fluorinated wurtzite ZnO(10-10) (11.9 F nm⁻²), etch step HF(g) → F (on 3 Zn) + H (on 1 O), with the surface's O-Zn parted (HF splitting its H-F bond, starting over Zn and O), simulation cell of 1.34 nm² / HSE06-D3(BJ)//r2SCAN+rVV10 (remark: not checked against measurements; other bonds change too; the surface is metastable, as it has a lower form) / energy of the same dissociation relative to the separated reactants, product in its lowest-energy structure found even if bonded otherwise than in the equation: -1.01 eV